Compound, System, Theory, Remark, Result
the reaction Ru(chd)(CO)3* → Ru(CO)3* + chd* on Ru(0001) precovered with 10.1 H per nm², "1.59 nm² cell, chd: 1,3-cyclohexadiene", harmonic transition-state theory on RPBE//rev-vdW-DF2, "the barrier may be too high, as the path starts above the reactants' lowest state; the search may have missed a lower arrangement of the layer; only an estimate, as no saddle converged; may be too fast, as any rise to the separated fragments isn't counted", "log10 of the forward rate constant in s⁻¹ (200 °C) -4.2; log10 of the forward rate constant in s⁻¹ (300 °C) -1.0; log10 of the forward rate constant in s⁻¹ (400 °C) 1.3; log10 of the reaction probability per collision from the gas (300 °C, if the layer doesn't block it) -17.6"
the reaction CH2NC* → CHNC* + H* on Mo(111), -, harmonic transition-state theory on optB88-vdW//rev-vdW-DF2, the same calculation in rev-vdW-DF2 missed its lab check on barriers, "log10 of the forward rate constant in s⁻¹ (200 °C) 9.6; log10 of the forward rate constant in s⁻¹ (300 °C) 10.2; log10 of the forward rate constant in s⁻¹ (400 °C) 10.6; log10 of the backward rate constant in s⁻¹ (300 °C, per site at unit coverages) 6.4"